Calculated properties

| Formula | System | Method | Remark | Result |
|---|---|---|---|---|
| gaseous RhMe(CO)3⁻ | doublet, anion of: tricarbonyl(methyl)rhodium | ωB97X-D3(BJ) | - | Hirshfeld charge on the Rh atom 0.05 e; Hirshfeld charge on the methyl ligand -0.31 e; least positive Hirshfeld charge on one carbonyl ligand -0.25 e; most positive Hirshfeld charge on one carbonyl ligand -0.23 e; Hirshfeld spin population on the Rh atom 0.14; Hirshfeld spin population on the methyl ligand 0.05 |
| gaseous Rh(acac)(cod)⁻ | doublet, anion of: (acetylacetonato)(1,5-cyclooctadiene)rhodium | ωB97X-D3(BJ) | the ion is at best metastable | Hirshfeld charge on the Rh atom 0.32 e; Hirshfeld charge on the acetylacetonato ligand -0.57 e; Hirshfeld charge on the 1,5-cyclooctadiene ligand -0.75 e; Hirshfeld spin population on the Rh atom 0.64; Hirshfeld spin population on the acetylacetonato ligand 0.07; Hirshfeld spin population on the 1,5-cyclooctadiene ligand 0.29 |
| gaseous Rh(dmae)⁺ | doublet, cation of: (2-dimethylaminoethoxo)rhodium | ωB97X-D3(BJ) | - | Hirshfeld charge on the Rh atom 0.60 e; Hirshfeld charge on the 2-dimethylaminoethoxo ligand 0.41 e; Hirshfeld spin population on the Rh atom 0.79; Hirshfeld spin population on the 2-dimethylaminoethoxo ligand 0.21 |
| gaseous Rh(C5Me5)⁻ | quartet, anion of: (pentamethylcyclopentadienyl)rhodium | ωB97X-D3(BJ) | - | Hirshfeld charge on the Rh atom -0.33 e; Hirshfeld charge on the pentamethylcyclopentadienyl ligand -0.67 e; Hirshfeld spin population on the Rh atom 2.51; Hirshfeld spin population on the pentamethylcyclopentadienyl ligand 0.50 |